Simulation summary

Within DFT-r2SCAN, Ca2AgAu2Zn (space group Ibam, orthorhombic) is found to have a modulus of rigidity of 19.6 GPa, an E of 53.2 GPa, a negative ratio of transverse to axial strain of 0.36, a mass density of 8.05 g/cm^3, a bulk modulus under hydrostatic loading of 59.9 GPa and a universal anisotropy index A^U of 0.32.
CaLa3As4 (space group Pm-3m) was studied in r2SCAN+rVV10, where its modulus of rigidity equals 30.0 GPa, its E equals 77.9 GPa, its negative ratio of transverse to axial strain equals 0.30, its mass density equals 5.44 g/cm^3, its bulk modulus under hydrostatic loading equals 65.3 GPa and its universal anisotropy index A^U equals 1.4.
C11H15ClN4 (space group P21, monoclinic) was studied in r2SCAN+rVV10, where its modulus of rigidity equals 4.2 GPa, its E equals 11.5 GPa, its negative ratio of transverse to axial strain equals 0.35, its mass density equals 1.35 g/cm^3, its bulk modulus under hydrostatic loading equals 12.9 GPa and its universal anisotropy index A^U equals 0.87.
Within DFT-r2SCAN, CaPtIn2 (space group Cmcm, orthorhombic) is found to have a modulus of rigidity of 33.2 GPa, an E of 86.9 GPa, a negative ratio of transverse to axial strain of 0.31, a mass density of 8.51 g/cm^3, a bulk modulus under hydrostatic loading of 74.4 GPa and a universal anisotropy index A^U of 0.68.
Within DFT-r2SCAN, ErGa3 (space group Pm-3m, cubic) is found to have a modulus of rigidity of 40.9 GPa, an E of 104 GPa, a negative ratio of transverse to axial strain of 0.27, a mass density of 8.41 g/cm^3, a bulk modulus under hydrostatic loading of 76.6 GPa and a universal anisotropy index A^U of 0.00.
BiSF (space group Pnma) was studied in r2SCAN+rVV10, where its modulus of rigidity equals 36.6 GPa, its E equals 88.5 GPa, its negative ratio of transverse to axial strain equals 0.21, its mass density equals 7.71 g/cm^3, its bulk modulus under hydrostatic loading equals 44.6 GPa and its universal anisotropy index A^U equals 1.1.
YZn4 (space group I4/mmm, tetragonal) was studied in DFT-r2SCAN, where its modulus of rigidity equals 33.5 GPa, its E equals 88.9 GPa, its negative ratio of transverse to axial strain equals 0.33, its mass density equals 6.59 g/cm^3, its bulk modulus under hydrostatic loading equals 85.6 GPa and its universal anisotropy index A^U equals 0.60.
Within DFT-r2SCAN, TiW4B6 (space group Cmmm, orthorhombic) is found to have a modulus of rigidity of 223 GPa, an E of 548 GPa, a negative ratio of transverse to axial strain of 0.23, a mass density of 13 g/cm^3, a bulk modulus under hydrostatic loading of 337 GPa and a universal anisotropy index A^U of 0.18.
C22H32N2O11 (space group P1, triclinic) was studied in r2SCAN+rVV10, where its modulus of rigidity equals 5.7 GPa, its E equals 15.1 GPa, its negative ratio of transverse to axial strain equals 0.32, its mass density equals 1.44 g/cm^3, its bulk modulus under hydrostatic loading equals 13.3 GPa and its universal anisotropy index A^U equals 1.3.
Within DFT-r2SCAN, RbK2TcO4 (space group I-42m, tetragonal) is found to have a modulus of rigidity of 11.9 GPa, an E of 31.9 GPa, a negative ratio of transverse to axial strain of 0.35, a mass density of 3.52 g/cm^3, a bulk modulus under hydrostatic loading of 30.4 GPa and a universal anisotropy index A^U of 1.7.
Ta2NbAl (space group P4/mmm, tetragonal) was studied in DFT-r2SCAN, where its modulus of rigidity equals 75.9 GPa, its E equals 200 GPa, its negative ratio of transverse to axial strain equals 0.32, its mass density equals 11.5 g/cm^3, its bulk modulus under hydrostatic loading equals 181 GPa and its universal anisotropy index A^U equals 1.2.
Within DFT-r2SCAN, LaLuO2 (space group R-3m, rhombohedral) is found to have a modulus of rigidity of 96.2 GPa, an E of 232 GPa, a negative ratio of transverse to axial strain of 0.20, a mass density of 9.54 g/cm^3, a bulk modulus under hydrostatic loading of 129 GPa and a universal anisotropy index A^U of 0.15.
Within r2SCAN+rVV10, C3H8NaO6P (space group P21/c, monoclinic) is found to have a modulus of rigidity of 12.7 GPa, an E of 32.2 GPa, a negative ratio of transverse to axial strain of 0.27, a mass density of 1.86 g/cm^3, a bulk modulus under hydrostatic loading of 22.2 GPa and a universal anisotropy index A^U of 1.9.
Within DFT-r2SCAN, Li2AgSn2 (space group I41/amd, tetragonal) is found to have a modulus of rigidity of 23.1 GPa, an E of 59.7 GPa, a negative ratio of transverse to axial strain of 0.29, a mass density of 5.67 g/cm^3, a bulk modulus under hydrostatic loading of 48.1 GPa and a universal anisotropy index A^U of 1.3.
VSbO4 (space group P21/c, monoclinic) was studied in DFT-r2SCAN, where its modulus of rigidity equals 110 GPa, its E equals 282 GPa, its negative ratio of transverse to axial strain equals 0.28, its mass density equals 5.95 g/cm^3, its bulk modulus under hydrostatic loading equals 216 GPa and its universal anisotropy index A^U equals 1.3. In the lab, VSbO4 (P42/mnm) shows a density of 5980 kg/m³.
ordered VW0.5Mo0.5 (space group F-43m, cubic) was studied in DFT-r2SCAN, where its modulus of rigidity equals 63.9 GPa, its E equals 176 GPa, its negative ratio of transverse to axial strain equals 0.38, its mass density equals 10.9 g/cm^3, its bulk modulus under hydrostatic loading equals 245 GPa and its universal anisotropy index A^U equals 0.91.
Within r2SCAN+U, Sr16V12O39 (space group P1, triclinic) is found to have a modulus of rigidity of 88.7 GPa, an E of 222 GPa, a negative ratio of transverse to axial strain of 0.25, a mass density of 5.24 g/cm^3, a bulk modulus under hydrostatic loading of 147 GPa and a universal anisotropy index A^U of 0.03.
Within DFT-r2SCAN, Zr2RhPd (space group Amm2, orthorhombic) is found to have a modulus of rigidity of 34.5 GPa, an E of 96.5 GPa, a negative ratio of transverse to axial strain of 0.40, a mass density of 8.78 g/cm^3, a bulk modulus under hydrostatic loading of 152 GPa and a universal anisotropy index A^U of 1.7.
delafossite TlYbSe2 was studied in r2SCAN+rVV10, where its modulus of rigidity equals 24.4 GPa, its E equals 61.9 GPa, its negative ratio of transverse to axial strain equals 0.27, its mass density equals 8.05 g/cm^3, its bulk modulus under hydrostatic loading equals 44.3 GPa and its universal anisotropy index A^U equals 0.82.
MnRhSi (space group Pnma, orthorhombic) was studied in DFT-r2SCAN, where its modulus of rigidity equals 76.6 GPa, its E equals 197 GPa, its negative ratio of transverse to axial strain equals 0.29, its mass density equals 7.40 g/cm^3, its bulk modulus under hydrostatic loading equals 147 GPa and its universal anisotropy index A^U equals 0.56.
Within r2SCAN+rVV10, C5H6N2O4 (space group C2/c, monoclinic) is found to have a modulus of rigidity of 7.1 GPa, an E of 18.4 GPa, a negative ratio of transverse to axial strain of 0.30, a mass density of 1.70 g/cm^3, a bulk modulus under hydrostatic loading of 15.0 GPa and a universal anisotropy index A^U of 3.0.
Ti4Ru5In (space group P4/mmm) was studied in DFT-r2SCAN, where its modulus of rigidity equals 109 GPa, its E equals 280 GPa, its negative ratio of transverse to axial strain equals 0.29, its mass density equals 9.09 g/cm^3, its bulk modulus under hydrostatic loading equals 217 GPa and its universal anisotropy index A^U equals 0.20.
Within r2SCAN+rVV10, ordered MnTe1.5Se0.5 (space group Pm, monoclinic) is found to have a modulus of rigidity of 15.2 GPa, an E of 40.2 GPa, a negative ratio of transverse to axial strain of 0.32, a mass density of 6.35 g/cm^3, a bulk modulus under hydrostatic loading of 34.1 GPa and a universal anisotropy index A^U of 2.2.
TiNi4Cu3 (space group I4/mmm, tetragonal) was studied in DFT-r2SCAN, where its modulus of rigidity equals 70.1 GPa, its E equals 188 GPa, its negative ratio of transverse to axial strain equals 0.34, its mass density equals 8.67 g/cm^3, its bulk modulus under hydrostatic loading equals 192 GPa and its universal anisotropy index A^U equals 1.6.